According to TPSS, niobium-site tungsten (W_Nb) in TaNbO₅ (Pm, No. 6) (1 in 4) (remark: doubtful: it includes the strain energy of another functional's geometry) has a substitution energy of 1.75 eV.
According to PET-OMAD-S (machine-learned potential), Cd₄Te₃Se (P4̄3m, No. 215) has a volume of 32.7 Å³/atom.
At the PBE+D3(BJ) level, zinc-site aluminum (Al_Zn) in stannite-type Cu₂ZnSnS₄ (1 in 4) (remark: doubtful) shows a net spin moment of the cell of 0.455 μB and a largest spin moment on one atom of 0.051 μB.
According to BLYP, AuAlTe₂ (P3m1, No. 156) (remark: doubtful: it includes the strain energy of another functional's geometry) has a formation energy of -0.29 eV/atom.
At the PBEsol level, a neutral oxygen vacancy defect (Vac_O) (site 2 of 10) in Ta₃NbO₁₀ (Pm, No. 6) (28-atom cell) (remark: doubtful: the moment doesn't fit the electron count, so bands are partly filled on this k-mesh) shows a net spin moment of the cell of 0.610 μB and a largest spin moment on one atom of 0.114 μB.
At the HSE06@PBE level, thenardite (Na₂SO₄) shows a calculated band gap of 6.98 eV.
At the LDA level, the (10-10) surface of hcp Ni (P63/mmc) (10.6 Å film) (remark: doubtful: it includes the strain energy of another functional's geometry) shows a surface energy of 2.57 J/m2. In experiments on Ni (Fm-3m), the mean surface energy is 2.28 J/m².
According to AM05+U, BaSrMnSnO6 (P3m1) has a volume of 14.9 Å³/atom.
At the PBEsol level, the (110) surface plane of hawleyite (CdS) (6.2 Å film) shows a surface energy of 0.46 J/m2.
According to LDA, ZnSe (P6₄22, No. 181) has a calculated widest gap near the Fermi level of 0.628 eV and a calculated gap between filled and empty levels of 0.628 eV. As measured, ZnSe (F-43m) has a band gap of 2.7 eV (p-type).
According to RPBE, HfWFe₂ (P4/mmm, No. 123) has a density of states within about 0.2 eV of the Fermi level of 0.767 states/eV per atom, a mean Fermi velocity of 3.237 10⁵ m/s, a spin polarisation near the Fermi level of 61.75 % and a largest spin moment on one atom of 1.151 μB.
According to rev-vdW-DF2, the (11-20) surface of AlB2-type TaB2 (P6/mmm) (9.3 Å film) has a work function of 5.07 eV. Experiment gives TaB2 (P6/mmm) a work function of 4.06 eV (extrapolated to 0 K from linear high-temperature dependence).
At the PBE+D4 level, the (010) surface plane of In₃Al₂NAs₄ (R3m, No. 160) (6.0 Å film) (remark: doubtful: it includes the strain energy of another functional's geometry) shows a surface energy of 0.75 J/m2.
At the LDA level, the (100) surface plane of TaNbN (P4/nmm, No. 129) (7.8 Å film) (remark: doubtful: it includes the strain energy of another functional's geometry) shows a surface energy of 2.81 J/m2.
At the WC level, hafnium-site zirconium (Zr_Hf) (next to 2 C and 4 N) in Hf₄CN₃ (Cmmm, No. 65) (25% Zr) shows a density of states within about 0.4 eV of the Fermi level of 0.263 states/eV per atom.
According to PBE, a neutral nitrogen vacancy defect (Vac_N) (site 2 of 2) in β-Ge₃N₄ (P6₃/m, No. 176) (28-atom cell) has a mean outward shift of the defect site's first shell of neighbours of -0.094 Å and a largest shift of a host atom of 0.095 Å.
At the PBE level, L10 NiMn (P4/mmm, No. 123) shows a density of states within about 0.2 eV of the Fermi level of 0.716 states/eV per atom, a mean Fermi velocity of 3.379 10⁵ m/s, a spin polarisation near the Fermi level of -61.25 % and a largest spin moment on one atom of 3.535 μB.
At the PBEsol level, a neutral antimony vacancy defect (Vac_Sb) in B1 LaSb (32-atom cell, Sb-rich) shows a formation energy of 3.05 eV.
According to PBE, the (110) surface plane of PtInAl (F4̄3m, No. 216) (11.0 Å film) has a mean distance to the nearest neighbour of 2.631 Å, a distance between the film's outermost nuclei of 9.321 Å and a shortest distance between two atoms of 2.531 Å.
At the PBE level, the (110) surface of Fe2PtPd (Pmmm) (8.7 Å film) shows a density of states within about 0.2 eV of the Fermi level of 0.893 states/eV per atom, a spin polarisation near the Fermi level of -62.34 % and a largest spin moment on one atom of 3.025 μB.
According to WC, Ti₃Co₃Si₂Ge (P6̄, No. 174) has a magnetic moment of 0.02 μB/atom.
At the PBEsol level, the (111) surface plane of L12 Ni₃Fe (8.1 Å film) shows a density of states within about 0.2 eV of the Fermi level of 0.850 states/eV per atom and a largest spin moment on one atom of 2.900 μB.
According to PBEsol, the (001) surface of CrB (Cmcm) (5.8 Å film) has a density of states within about 0.2 eV of the Fermi level of 0.767 states/eV per atom and a spin polarisation near the Fermi level of 25.41 %.
According to PBE, TiTaNi4 (F-43m) has a lattice constant a of 6.739 Å.
According to PBEsol, the (110) surface plane of SnSSe (Imma, No. 74) (8.0 Å film) has a surface energy of 0.33 J/m2.
According to LDA, the (112̄0) surface plane of Ti₂C (R3̄m, No. 166) (4.6 Å film) has a work function of 2.90 eV.
According to r²SCAN, a (110) film of CoFe (about 10 Å thick) has a density of states within about 0.2 eV of the Fermi level of 0.406 states/eV per atom and a largest spin moment on one atom of 3.163 μB.
At the PBE level, GaAl₂N₃ (Cmc2₁, No. 36) (remark: doubtful: it includes the strain energy of another functional's geometry) shows a formation energy of -1.02 eV/atom.
At the PBE level, neutral interstitial copper (Cuᵢ) in Si₂P₂O (Cmc2₁, No. 36) (30-atom cell, from the pure elements) shows a formation energy of 1.23 eV.
At the PBE level, the (100) surface plane of alpha-RbAlF₄ (P4/mbm, No. 127) (10.4 Å film) shows a mean distance to the nearest neighbour of 1.980 Å, a distance between the film's outermost nuclei of 9.952 Å and a shortest distance between two atoms of 1.753 Å.
According to LAK, selenium-site bismuth (Bi_Se) (site 4 of 4) in InGa₃Se₄ (P3m1, No. 156) (1 in 16) has a calculated widest gap near the Fermi level of 1.121 eV and a calculated gap between filled and empty levels of 0.000 eV.
At the PBEsol level, oxygen-site fluorine (F_O) in nitratine (NaNO₃) (R3̄c, No. 167) (16.7% F) shows a net spin moment of the cell of 1 μB and a largest spin moment on one atom of 0.190 μB.